{"compound": "InV2O6", "space_group": "P-1", "method": "Boltzmann equation in the hybrid HSE06", "remark": "without scattering by spins", "ratio of the lattice thermal conductivity in HSE06 at 300 K in the best direction to that in the worst": 1.9, "lattice thermal conductivity in HSE06 at 300 K in the worst direction [W/(m K)]": 2.67}